We ran r2SCAN+rVV10 on SSeTe2Zr2 in P3m1, no. 156 and found that its density of states within about 0.2 eV of the Fermi level is 0.117 states/eV per atom.
We ran vdW-DF3-opt2 on SiZr2 in P63/mmc, no. 194 and found that its density of states within about 0.2 eV of the Fermi level is 0.405 states/eV per atom.
We ran r²SCAN on HfN2TiZr2 in Amm2, no. 38 and found that its density of states within about 0.2 eV of the Fermi level is 0.456 states/eV per atom, its Drude plasma energy (mean over directions) is 3.717 eV and its resistivity times mean free path, ρλ (mean over directions) is 15.13 10⁻¹⁶ Ω m².
When AlCuLiSc in F-43m, no. 216 is calculated with HSE12s, the density of states within about 0.2 eV of the Fermi level is 0.147 states/eV per atom, the shear modulus (Hill average) is 64.14 GPa, the Young's modulus (Hill average) is 151.3 GPa, the elastic constant C11 is 137.4 GPa, the elastic constant C12 is 49.39 GPa and the elastic constant C44 is 82.58 GPa.
When ScRuCoP2 in I-4m2 is calculated with PBEsol, the density of states within about 0.2 eV of the Fermi level is 0.439 states/eV per atom, the shear modulus (Hill average) is 99.59 GPa, the Young's modulus (Hill average) is 256.1 GPa, the elastic constant C11 is 328.7 GPa, the elastic constant C12 is 133.2 GPa and the elastic constant C13 is 129.7 GPa.
We ran HSE06 on Ag2Cu3 in C2/m, no. 12 (on the lattice of Pd2Cu3) and found that its density of states within about 0.2 eV of the Fermi level is 0.215 states/eV per atom.
We ran optPBE-vdW on BaPtSi3 in I4mm, no. 107 and found that its density of states within about 0.2 eV of the Fermi level is 0.348 states/eV per atom.
When HfSeTe in P3m1 (at 6 GPa) is calculated with rVV10, the density of states within about 0.2 eV of the Fermi level is 0.274 states/eV per atom.